Computed values

| formula | space group | case | theory | remark | r²SCAN co-adsorption energy of adjacent H2O fragments [eV] |
|---|---|---|---|---|---|
| Ni2PtGa | P4/mmm | (111) surface | r²SCAN | on (111), O next to Ga and Ni, H to Ni and Pt | -0.21 |
| Sn3NiHf5 | #193 | (10-10) facet | r²SCAN | on (10−10), next to Hf | -3.27 |
| Ti3Hf2Ge4 | #14 | (102) facet | r²SCAN | on (102), O next to Hf and Ti, H to Ge | -2.47 |
| Al2Ga2Mn3 | #12 | (112) facet | r²SCAN | on (112), next to Al and Mn | -1.00 |
| NiBe3 | I4/mmm | (110) surface | r²SCAN | on (110), O next to Be, H to Be and Ni | -2.46 |
| NbRuB | Pmma | (201) surface | r²SCAN | on (201), next to Nb | -3.39 |
| InHg3 | #221 | (111) facet | r²SCAN | on (111), O next to In, H to Hg and In | 0.89 |
| LaRu2Al2B | P4/mmm | (001) surface | r²SCAN | on the La side of (001), O next to La, H to Al and La | -2.39 |
| Ta3Si2N | P4132 | (221) surface | r²SCAN | on the SiN side of (221), O next to Ta, H to N | -1.80 |
| Zr3N2 | #166 | (01-15) facet | r²SCAN | on (01−15), next to Zr | -2.42 |
| Ga4Mn | #229 | (110) facet | r²SCAN | on (110), O next to Ga, H to Mn | -0.87 |
| BiErO3 | #161 | (11-20) facet | r²SCAN | on (11−20), O next to Bi and Er, H to O | -1.61 |
| BiNd3Te2 | #65 | (010) facet | r²SCAN | on the Nd2BiTe side of (010), next to Nd | -0.69 |
| LuNi5 | P6/mmm | (10-10) surface | r²SCAN | on the LuNi side of (10−10), next to Lu and Ni | -3.12 |
| Nb2TiC2 | #15 | (10-1) facet | r²SCAN | on (10−1), next to Nb and Ti | -2.96 |
| Sc2FeIr5B2 | P4/mbm | (110) surface | r²SCAN | on (110), O next to Sc, H to Fe | -2.58 |